Compound & Symmetry & Case & Theory & Remark & Result \\
\hline
InGa$_7$P$_5$As$_3$ & #8 & +2% uniaxial strain along [010], other dimensions held & PBE & - & average nearest-neighbor distance 2.423 Å; min. As–1NN distance 2.483 Å; longest As–neighbour distance in the first coordination sphere 2.514 Å \\
Ga$_6$Te$_3$Se$_2$S & - & two-dimensional crystal & PBE+D3(BJ) & - & average nearest-neighbor distance 2.497 Å; vertical distance between the top and bottom atoms 14.20 Å; lattice constant a 3.929 Å; lattice constant b 10.12 Å; mean distance d$_{avg}$ of the 4 nearest atoms from the Ga site 2.550 Å \\
ZrW3Si4 & Pmm2 & - & PBEsol & doubtful & average nearest-neighbor distance 2.547 Å; lattice constant b 7.655 Å; cell parameter along the c axis 5.184 Å \\
TiSnS$_2$Se$_2$ & - & two-dimensional crystal & PBEsol & - & average nearest-neighbor distance 2.496 Å; vertical distance between the top and bottom atoms 3.180 Å; lattice constant a 3.508 Å; lattice constant b 6.374 Å; mean distance d$_{avg}$ of the 6 nearest atoms from the Ti site 2.518 Å \\
TiWO5 & Pm & -3.6% uniaxial strain along [001], other dimensions held & PBEsol & - & average nearest-neighbor distance 1.860 Å; min. W–1NN distance 1.779 Å; longest W–neighbour distance in the first coordination sphere 2.076 Å \\
GeSi3O8 & P-4 & +1.5% biaxial strain in the (001) plane, other dimensions held & r2SCAN & - & average nearest-neighbor distance 1.628 Å; min. O–1NN distance 1.618 Å; longest O–neighbour distance in the first coordination sphere 1.731 Å \\
MnZnO3 & R32 & +3% biaxial strain in the (0001) plane, other dimensions held & PBEsol & - & average nearest-neighbor distance 1.942 Å; min. Zn–1NN distance 2.020 Å; longest Zn–neighbour distance in the first coordination sphere 2.296 Å \\
AuAg$_{12}$In$_3$ & #47 & +1.6% uniaxial strain along [010], other dimensions held & r2SCAN & - & average nearest-neighbor distance 2.920 Å; min. Ag–1NN distance 2.882 Å; longest Ag–neighbour distance in the first coordination sphere 3.050 Å \\
Ti$_2$N$_2$O & #36 & +3.6% shear strain between [100] and [001] & PBE & - & average nearest-neighbor distance 1.859 Å; min. Ti–1NN distance 1.825 Å; longest Ti–neighbour distance in the first coordination sphere 1.934 Å \\
Sc$_3$GaAlN$_5$ & #107 & +1.5% biaxial strain in the (001) plane, other dimensions held & r2SCAN & - & average nearest-neighbor distance 2.123 Å; min. Al–1NN distance 2.072 Å; longest Al–neighbour distance in the first coordination sphere 2.233 Å \\
PbAl$_2$ZrO$_6$ & #155 & on the lattice of BaAl2ZrO6 & PBEsol & - & average nearest-neighbor distance 1.993 Å; mean distance d$_{avg}$ of the 12 nearest atoms from the Pb site 2.709 Å \\
PbCdS$_2$ & #156 & on the lattice of PbCdSe2 & r2SCAN & - & average nearest-neighbor distance 2.700 Å; average S-site bond length (first coordination sphere) 2.721 Å \\
PtNiO$_4$ & #12 & -3% biaxial strain in the (100) plane, other dimensions held & PBE+D3(BJ) & - & average nearest-neighbor distance 1.901 Å; min. O–1NN distance 1.869 Å; longest O–neighbour distance in the first coordination sphere 2.005 Å \\
La$_2$In$_2$N$_3$F$_3$ & #6 & on the lattice of La2Y2N3F3 & r2SCAN & - & average nearest-neighbor distance 2.279 Å; average In-site bond length (first coordination sphere) 2.495 Å \\
Mn$_2$STe & #166 & +2.4% uniaxial strain along [0001], other dimensions held & PBEsol & - & average nearest-neighbor distance 2.554 Å; min. Te–1NN distance 2.862 Å; longest Te–neighbour distance in the first coordination sphere 2.862 Å \\
Hg$_2$Zn$_3$S$_4$Se & #160 & on the lattice of Cd2Zn3S4Se & PBEsol & - & average nearest-neighbor distance 2.387 Å; mean distance d$_{avg}$ of the 4 nearest atoms from the Hg site 2.506 Å \\